Simulation summary

Calculations on orthorhombic CeCrS$_3$ in #62 with DFT (r2SCAN) yield a formation energy of -1.75 eV/atom.

Calculations on monoclinic germanium phosphide with r2SCAN and r2SCAN+rVV10 yield a highest polar longitudinal frequency of 384 cm-1.

With r2SCAN+U+rVV10, we obtain for monoclinic Mn$_3$In$_2$Cl$_8$ in #12 a rms displacement along one axis at 0 K (Mn) of 0.055 Å, a rms displacement along one axis at 0 K (In) of 0.058 Å and a rms displacement along one axis at 0 K (Cl) of 0.065 Å.

Calculations on TlV5S8 in Cm with r2SCAN and PBEsol+U (remark: signs depend on the cell's orientation) yield a piezoelectric strain coefficient (d11) of 1.7 pC/N, a piezoelectric strain coefficient (d12) of 1.0 pC/N, a piezoelectric strain coefficient (d13) of -1.9 pC/N, a piezoelectric strain coefficient (d15) of -0.5 pC/N, a piezoelectric strain coefficient (d24) of -5.5 pC/N and a piezoelectric strain coefficient (d26) of 5.9 pC/N.

With DFT (r2SCAN), we obtain for BiRh3O6 in Cmmm a vibrational free energy (50 K) of 68 meV/atom, a vibrational free energy (100 K) of 67 meV/atom, a vibrational free energy (200 K) of 58 meV/atom, a vibrational free energy (298 K) of 42 meV/atom, a vibrational free energy (600 K) of -41 meV/atom and a vibrational free energy (1000 K) of -208 meV/atom.

With r2SCAN+SOC, we obtain for negative charge carriers (e⁻) in tetragonal Ba$_2$AgSbO$_6$ in #87 (remark: The undoped crystal's own electrons and holes change the coefficient by 10 μV/K or more up to 10¹⁸ per cm³ at 600 K and up to 10¹⁹ at 900 K, and the second set's often at heavier doping and lower temperature too. Those values hang on the gap, and on giving electrons and holes the same relaxation time. r2SCAN usually makes a gap too narrow. HSE06 gives these bands a gap of 1.86 eV) a Seebeck coefficient at 900 K (doping 1e+18 per cm³) of -240 μV/K, a Seebeck coefficient at 900 K (doping 1e+19 per cm³) of -457 μV/K, a Seebeck coefficient at 900 K (doping 1e+20 per cm³) of -437 μV/K and a Seebeck coefficient at 900 K (doping 1e+21 per cm³) of -239 μV/K.

With DFT (r2SCAN), we obtain for orthorhombic RhSbS in #29 (at 600 K) a cubic forces at classical thermal displacements percent of harmonic of 18, a four phonon percent of heat carrying phonons scattering of 5 and a tunnelling percent of conductivity of 1.

Calculations on trigonal K$_4$MnMo$_4$O$_{15}$ in #147 (at 300 K) with r2SCAN+U yield a frequency below which heat is carried in 100 nm grains (50%) of 35 cm-1 and a frequency below which heat is carried in 100 nm grains (90%) of 156 cm-1.

With r2SCAN+U+rVV10 and HSE06, we obtain for orthorhombic (NH$_4$)$_2$VOF$_4$ in #33 an electronic permittivity of 2.37, an ionic permittivity of 5.31, a refractive index of 1.54, a birefringence of 0.030, a reflectance below the gap of 0.045 and an electronic polarisability of 9.45 Å³ per formula unit.

Calculations on negative charge carriers (e⁻) in orthorhombic calcium orthostannate in #64 with HSE06+SOC yield a Seebeck coefficient at 300 K (doping 1e+18 per cm³) of -381 μV/K, a Seebeck coefficient at 300 K (doping 1e+19 per cm³) of -192 μV/K and a Seebeck coefficient at 300 K (doping 1e+20 per cm³) of -58 μV/K.

With DFT (r2SCAN), we obtain for rhombohedral TlBe$_2$(BO$_3$)F$_2$ in #155 a rms displacement at 298 K (Tl, c) of 0.168 Å, a rms displacement at 298 K (Tl, perpendicular to c) of 0.148 Å, a rms displacement at 298 K (Be, c) of 0.133 Å, a rms displacement at 298 K (Be, perpendicular to c) of 0.078 Å, a rms displacement at 298 K (B, c) of 0.136 Å and a rms displacement at 298 K (B, perpendicular to c) of 0.063 Å.

Calculations on monoclinic Bi(SO$_4$)F in #12 with DFT (r2SCAN) yield a volume of 14.7 Å³/atom.